{"formula": "amorphous In-Ga-Zn oxide (In:Ga:Zn = 5:1:3)", "case": "O atom (neighbours Zn at 1.99 Å (which has 4 O), In at 2.13 Å (6 O), In at 2.21 Å (5 O), In at 2.31 Å (6 O)), defect-free, quenched sample 2, 1 eV broadening, energy scale calibrated to ZnO's measured peak", "xc": "r2SCAN with a full core hole", "remark": "not checked against measurements; a learned potential made the glass", "σ_peak (O K-edge absorption, 1st of 2 peaks) [Mb]": 1.05, "O K-edge XAS peak cross-section (peak 2 of 2) [Mb]": 0.86}